{"compound": "ZnO (P63mc) with Nb on 2.78% of the Zn sites (1.2×10²¹ cm⁻³)", "system": "periodic array of neutral dopants, at the undoped r2SCAN lattice, site symmetry m, no spin-orbit coupling", "method": "HSE06 on r²SCAN geometries", "remark": "this method missed its lab check; another form is close in energy, and other methods may prefer it", "calculated bandgap shift of the undoped host with the same number of added electrons and a uniform compensating background [eV]": -0.136, "optical band gap widening (undoped host, same electron concentration, jellium background) [eV]": 1.223, "optical effective mass for the same electron doping modelled by a uniform neutralising background instead of dopants [m0]": 0.437, "Drude plasma frequency of the pristine host with the same electron concentration and a uniform compensating background [eV]": 1.93}
{"compound": "180° domain wall parallel to (11-20) in Al0.833Sc0.167N (wurtzite, P6_3mc)", "system": "armchair inversion domain boundary, single random configuration of 240 sites", "method": "r²SCAN+rVV10", "remark": "not checked against measurements", "domain wall energy [mJ/m²]": 260, "mean Eb for domain wall motion by one step, wall kept flat [mJ/m²]": 249}
{"compound": "amorphous 5:1:3 indium-gallium-zinc oxide", "system": "In atom (bonded to 5 O at 2.05 to 2.27 Å), sample 1, generated by quenching, no defect introduced", "method": "DFT-r2SCAN", "remark": "such values missed their lab check, which had only other elements; a learned potential made the glass", "¹¹⁵In NMR quadrupolar coupling parameter C_Q [MHz]": -330, "asymmetry ηQ of the quadrupole coupling tensor": 0.52}
{"compound": "zircon-type hafnium silicate", "system": "H_i-H_i associate, charge 0, C2 symmetry, local vibrational mode: the 2nd highest of 2, mainly a rattling of the whole H2 molecule", "method": "PBEsol at r²SCAN's lattice", "harmonic frequency [cm^-1]": 1165}